Calculations on the (110) surface of TiGeSi (C2/c) (7.6 Å film) with r2SCAN meta-GGA yield a workfunction of 3.4 eV.
Calculations on substitutional P on the S site in a sheet of HfSSe (dopant: P, 14.3%) with GGA-PBEsol yield a workfunction of 5.5 eV.
With GGA-PBEsol, we obtain for the (111) face of YB6 (yttrium hexaboride) (Pm-3m) (d_slab = 11.8 Å) a workfunction of 4.4 eV. As measured, YB6 (Pm-3m) has a work function of 2.2 eV.
With GGA-PBE, we obtain for the PtNiGe2(100) surface (Pmn2_1) (d_slab = 3.7 Å) a workfunction of 4.9 eV.
With GGA-PBEsol, we obtain for the TiPtNiAl3(010) surface (Amm2) (d_slab = 3.9 Å) a workfunction of 4.3 eV.
Calculations on the PdNiGe2(100) surface (Pmn2_1) (d_slab = 3.5 Å) with GGA-PBEsol yield a workfunction of 4.9 eV.
Calculations on the Ti4C3N(11-20) surface (R-3m) (d_slab = 6.0 Å) with BLYP yield a workfunction of 3.0 eV.
Calculations on the face-centered cubic ruthenium(001) surface (d_slab = 3.8 Å) with GGA-PBE yield a workfunction of 4.7 eV. When Ru (P63/mmc) is measured, the work function is 5.52 eV ((001) face, macroscopic work function).
Calculations on the (110) surface of MgCuSn (F-43m) (8.7 Å film) with GGA-PBEsol yield a workfunction of 4.3 eV.
Calculations on the rutile vanadium dioxide(001) surface (d_slab = 4.3 Å) with GGA-PBE yield a workfunction of 4.9 eV. Experimentally, VO2 (P21/c) has a work function of 4.81 eV.
Calculations on the D0a TaNi3(100) surface (d_slab = 6.4 Å) with GGA-PBE yield a workfunction of 4.8 eV.
Calculations on the ordered FeGe0.5Si0.5(001) surface (P2_1) (d_slab = 4.5 Å) with GGA-PBEsol yield a workfunction of 4.6 eV.
Calculations on the Ag3Al(100) surface (Pmmn) (d_slab = 9.2 Å) with r²SCAN+rVV10 yield a workfunction of 4.7 eV.
Calculations on the TaMoCo2(110) surface (Pmmm) (d_slab = 4.3 Å) with GGA-PBE yield a workfunction of 4.4 eV.
With PBE+D4, we obtain for the Li3Ag(110) surface (Fm-3m) (d_slab = 4.5 Å) a workfunction of 3.1 eV.
With GGA-PBE, we obtain for the L10 NiFe(110) surface (d_slab = 5.3 Å) a workfunction of 4.7 eV.
With GGA-PBEsol, we obtain for the Mo3CrN4(10-10) surface (P-3m1) (d_slab = 12.2 Å) (remark: doubtful) a workfunction of 4.9 eV.
With GGA-PBE, we obtain for a neutral Sc monovacancy in a sheet of ScGaS3 (simulation box of 35 atoms) (remark: doubtful) a workfunction of 6.9 eV.
Calculations on the TaMoN2(11-20) surface (P3m1) (d_slab = 4.6 Å) with GGA-PBE yield a workfunction of 3.3 eV.
Calculations on the Ta2NbSi6(001) surface (C222) (d_slab = 19.7 Å) with GGA-PBEsol yield a workfunction of 4.3 eV.
With GGA-PBEsol, we obtain for the LiPt(11-20) surface (P-6m2) (d_slab = 6.9 Å) a workfunction of 3.7 eV.
With DFT-LDA, we obtain for a 2D sheet of TiS2 (titanium disulfide) (P-3m1) (thickness 1 layer) (remark: doubtful) a workfunction of 6.0 eV.
Calculations on the (100) surface of Ti5MoN6 (C2/m) (4.5 Å film) with BLYP yield a workfunction of 2.8 eV.
Calculations on the W3Ge2Si4(100) surface (Fmm2) (d_slab = 4.6 Å) with optB86b-vdW yield a workfunction of 4.9 eV.